First-principles data

Pu2RuPd (space group P4/mmm) | PBE | volumetric mass density 14.04 g/cm³ | energy relative to competing phases 20 meV/atom | cohesion energy 4.57 eV atom⁻¹ | DOS(E_F) 2.94 per eV per atom
MoRuB4 (space group Pmmn) | r2SCAN | volumetric mass density 7.28 g/cm³ | energy relative to competing phases 18 meV/atom | cohesion energy 6.48 eV atom⁻¹ | DOS(E_F) 0.19 per eV per atom
MnF2 (space group Fm-3m) | r2SCAN+U+rVV10 | volumetric mass density 4.50 g/cm³ | energy relative to competing phases 15 meV/atom [observed: MnF2 (P42/mnm): density = 3.98 g/cm³ (single crystal)]
MnGaN2 (space group I-42d) | r2SCAN | volumetric mass density 5.53 g/cm³ | energy relative to competing phases 192 meV/atom | cohesion energy 4.34 eV atom⁻¹ | DOS(E_F) 0.14 per eV per atom
Na3B2Cl9 (space group P-1) | r2SCAN+rVV10 | volumetric mass density 1.98 g/cm³ | energy relative to competing phases 31 meV/atom | cohesion energy 3.55 eV atom⁻¹
Fe2RhP (space group I-4) | r2SCAN | volumetric mass density 8.18 g/cm³ | cohesion energy 4.89 eV atom⁻¹ | DOS(E_F) 0.551 per eV per atom
NaBiTi2O6 (space group Amm2) | r2SCAN+rVV10 | volumetric mass density 6.02 g/cm³ | cohesion energy 5.77 eV atom⁻¹ [observed: Na0.5Bi0.5TiO3 (alloy, rhombohedral perovskite, R3c): density = 6.01 g/cm³ (ceramic, X-ray density, powder XRD Rietveld)]
GdPd3Si2 (space group Imma) | r2SCAN | volumetric mass density 8.83 g/cm³ | energy relative to competing phases 82 meV/atom | cohesion energy 5.10 eV atom⁻¹ | DOS(E_F) 0.42 per eV per atom
Ta2WRuOs4B2 (space group P4/mbm) | PBE | volumetric mass density 17.58 g/cm³ | energy relative to competing phases 33 meV/atom | cohesion energy 8.10 eV atom⁻¹ | DOS(E_F) 0.22 per eV per atom
Ba4CoO5 (space group Cmcm) | r2SCAN | volumetric mass density 5.94 g/cm³ | energy relative to competing phases 53 meV/atom | cohesion energy 5.15 eV atom⁻¹
NaAgI2 (space group P4/mmm) | r2SCAN | volumetric mass density 5.20 g/cm³ | energy relative to competing phases 37 meV/atom | cohesion energy 2.48 eV atom⁻¹
TaBr4 (space group C2/m) | r2SCAN+rVV10 | volumetric mass density 5.81 g/cm³ | energy relative to competing phases 3 meV/atom | cohesion energy 3.89 eV atom⁻¹ [observed: TaBr4 (phase not stated): density = 5.77 g/cm³]
La2MgCrO6 (space group P21/c) | PBE | volumetric mass density 6.19 g/cm³ | energy relative to competing phases 7 meV/atom | cohesion energy 6.16 eV atom⁻¹ | DOS(E_F) 0.71 per eV per atom
LaPt4Si (space group Cmmm) | r2SCAN | volumetric mass density 14.59 g/cm³ | energy relative to competing phases 85 meV/atom | cohesion energy 6.20 eV atom⁻¹ | DOS(E_F) 0.44 per eV per atom
CaAgI3 (space group P-3m1) | r2SCAN+rVV10 | volumetric mass density 4.76 g/cm³ | energy relative to competing phases 1 meV/atom | cohesion energy 3.16 eV atom⁻¹
V2CoB5 (space group Cmcm) | r2SCAN | volumetric mass density 5.78 g/cm³ | energy relative to competing phases 0 meV/atom | cohesion energy 6.29 eV atom⁻¹ | DOS(E_F) 0.38 per eV per atom
SrV2O6 (space group Cmce) | r2SCAN+rVV10 | volumetric mass density 3.38 g/cm³ | energy relative to competing phases 53 meV/atom | cohesion energy 6.03 eV atom⁻¹
Hf6O9N2 (space group P1) | PBE | volumetric mass density 9.69 g/cm³ | energy relative to competing phases 56 meV/atom | cohesion energy 7.57 eV atom⁻¹
Mn(OH)Cl (space group Pnma) | r2SCAN+U+rVV10 | volumetric mass density 3.17 g/cm³ | energy relative to competing phases -26 meV/atom
PdGeF8 (space group C2/c) | r2SCAN | volumetric mass density 4.48 g/cm³ | energy relative to competing phases 7 meV/atom | cohesion energy 3.44 eV atom⁻¹
ordered TbOBr0.25Cl0.75 (space group P4mm) | PBE | volumetric mass density 5.81 g/cm³ | energy relative to competing phases 31 meV/atom
BaMn2Sb2 (space group I4/mmm) | r2SCAN | volumetric mass density 5.79 g/cm³ | energy relative to competing phases -98 meV/atom | cohesion energy 3.47 eV atom⁻¹
CeRhZn (space group Pnma) | r2SCAN | volumetric mass density 8.80 g/cm³ | energy relative to competing phases 10 meV/atom | cohesion energy 4.32 eV atom⁻¹ | DOS(E_F) 1.35 per eV per atom
K2PdBrF3 (space group Amm2) | r2SCAN+rVV10 | volumetric mass density 3.92 g/cm³ | energy relative to competing phases 0 meV/atom | cohesion energy 3.63 eV atom⁻¹
AuInSe2 (space group Pccm) | r2SCAN+rVV10 | volumetric mass density 7.27 g/cm³ | energy relative to competing phases 18 meV/atom | cohesion energy 3.39 eV atom⁻¹
BaPa2O6 (space group P-3m1) | r2SCAN | volumetric mass density 8.64 g/cm³ | energy relative to competing phases -24 meV/atom | cohesion energy 7.33 eV atom⁻¹
LiCa2Al (space group Fm-3m) | r2SCAN | volumetric mass density 1.71 g/cm³ | energy relative to competing phases -6 meV/atom | cohesion energy 2.50 eV atom⁻¹ | DOS(E_F) 0.63 per eV per atom
Ni2Ga2Sn (space group P-3m1) | PBE | volumetric mass density 7.86 g/cm³ | energy relative to competing phases 84 meV/atom | cohesion energy 3.84 eV atom⁻¹ | DOS(E_F) 0.27 per eV per atom
Ag2PbP2 (space group Cmcm) | r2SCAN+rVV10 | volumetric mass density 7.55 g/cm³ | energy relative to competing phases 101 meV/atom | cohesion energy 3.24 eV atom⁻¹ | DOS(E_F) 0.40 per eV per atom
RaPt (space group P6_3/mmc) | r2SCAN | volumetric mass density 10.76 g/cm³ | energy relative to competing phases -39 meV/atom | cohesion energy 4.33 eV atom⁻¹ | DOS(E_F) 0.22 per eV per atom
LuAgSe2 (space group P3m1) | r2SCAN | volumetric mass density 7.16 g/cm³ | cohesion energy 4.40 eV atom⁻¹ [observed: LuAgSe2 (orthorhombic, AgErSe2 type, P212121): density = 7.64 g/cm³ (X-ray density)]
Ti2Nb2S7 (space group P3m1) | r2SCAN | volumetric mass density 3.89 g/cm³ | energy relative to competing phases 95 meV/atom | cohesion energy 5.26 eV atom⁻¹ | DOS(E_F) 0.56 per eV per atom